First-principles data

When C$_5$H$_4$N$_2$O$_3$S$_2$ [P$\bar{1}$] is calculated with HSE06+D3(BJ), the calculated band-gap energy is 3.09 eV.

When Al$_8$Au$_2$PdY$_4$Zn [Cm] (uniaxial strain ∥ [001]: +1.5%) is calculated with DFT (PBEsol), the calculated band-gap energy is 0.00 eV.

When Lu [P6$_3$/mmc] (uniaxial strain ∥ [11$\bar{2}$0]: +0.75%) is calculated with DFT (PBEsol), the calculated band-gap energy is 0.00 eV. Experiment gives unstrained Lu (P63/mmc) a band gap of 0 eV (a metal, no gap).

We ran DFT (PBEsol) on Bi$_3$NbO$_7$ [C222$_1$] and found that its calculated band-gap energy is 2.00 eV.

When Cd$_3$Mg$_4$Se$_5$Te$_2$ [R3m] is calculated with SCAN, the calculated band-gap energy is 0.00 eV.

When BaS$_2$Y$_2$ [I4/mmm] is calculated with v2-sregTM, the calculated band-gap energy is 0.00 eV.

When Cu$_5$Ni$_4$Ru$_3$ [P3m1] is calculated with HSE03, the calculated band-gap energy is 0.00 eV.

We ran TM on Nb5Cr [Cmmm] (remark: doubtful: the cell isn't fully relaxed) and found that its calculated band-gap energy is 0.00 eV.

We ran r2SCAN+D3(BJ) on C$_4$H$_{11}$NO$_2$Te [Pmn2$_1$] and found that its calculated band-gap energy is 3.10 eV.

When Br$_2$HTl [I4/mcm] (strained +4.5% in shear between [110] and [001]) is calculated with hybrid DFT (HSE06), the calculated band-gap energy is 3.45 eV.

When HgPbS2 [P-4m2] is calculated with hybrid DFT (HSE06), the calculated band-gap energy is 1.21 eV.

We ran r2SCAN+D3(BJ) on C$_6$Cl$_3$F$_3$ [C2/c] and found that its calculated band-gap energy is 3.82 eV.